Simulation summary

According to r²SCAN on HSE06 geometries, a Ga–Ta defect pair (Ga_Sn–Ta_Sn) in rutile tin(IV) oxide [P4_2/mnm] (charge +1, spin 1/2, about Cs symmetry, nucleus: Sn with 6 O at 2.05 to 2.09 Å, 4.86 Å from the atom with the most spin, mean of 2 alike) (remark: the isotropic part lacks core polarization) has an isotropic ¹¹⁹Sn hyperfine coupling a of 20.8 MHz and an axial ¹¹⁹Sn hyperfine coupling b (A∥ = a + 2b) of -0.36 MHz.